wurtzite GaN, Pt substituting for Ga (Pt_Ga), charge +1, spin 1, about Cs symmetry, nucleus: Pt with 4 N at 1.99 to 2.11 Å, part of the defect and with the most spin | r2SCAN on HSE06 geometries (remark: transition-metal guests' couplings missed their lab check; the ground state is unsure; the orbital term is left out, and may be large; in a test radical the isotropic part was over 25% off the all-electron value) | anisotropic ¹⁹⁵Pt hyperfine coupling constant b (A∥ = a + 2b) -152 MHz